Compound & Symmetry & System & Functional & Remark & Result \\
\hline
monoclinic InAl$_{4}$AsSb$_{3}$P & Cm & - & PBEsol & - & cell volume per atom 27.0 Å^3/atom \\
tetragonal Mn$_{8}$Si & I4/mmm & - & PBEsol & - & single-crystal elastic constant C33 368.7 GPa; single-crystal elastic constant C44 191.8 GPa; Poisson's ratio (Voigt–Reuss–Hill average) 0.337; longitudinal acoustic velocity (polycrystalline average) 7.223 km/s; aggregate shear-wave velocity V$_{S}$ 3.580 km/s; Debye temperature Θ$_{D}$ from the average sound velocity 546.6 K \\
rhombohedral MgBe$_{2}$Zn$_{2}$S$_{5}$ & R3m & (11$\bar{2}$0) slab, 7.3 Å film & r²SCAN & - & surface energy γ 0.46 J m-2 \\
trigonal CoPdNi$_{2}$ & P3m1 & (11$\bar{2}$0) slab, 7.7 Å film & HISS & doubtful: it includes the strain energy of another functional's geometry & surface energy γ 1.22 J m-2 \\
tetragonal Pt$_{3}$AuZn$_{4}$ & P4/mmm & (110) slab, 8.1 Å film & PBEsol & - & electronic density of states near the Fermi level (within about 0.2 eV) 0.373 states/eV per atom \\
orthorhombic Ca$_{4}$AuAgN$_{2}$ & Amm2 & - & LDA & doubtful: it includes the strain energy of another functional's geometry & ΔH$_{f}$ -1.03 eV per atom \\
Ge4Si & Cm & P substituting for Si (site 2 of 2), 1 in 6 & PBEsol & - & substitutional energy 0.47 eV \\
rhombohedral In$_{12}$Se$_{15}$S & R3m & - & r2SCAN+D3(BJ) & - & electronic density of states near the Fermi level (within about 0.4 eV) 0.169 states/eV per atom \\